First-principles data

crystal, space group, method, remark, mixing energy relative to MgAg₂SnS₄ and MgNa₂SnS₄ in the I4̄ structure [meV atom⁻¹]
MgNaAgSnS₄, I4̄, HSE06, doubtful: the cell and its end members may not have kept one structure, 12.37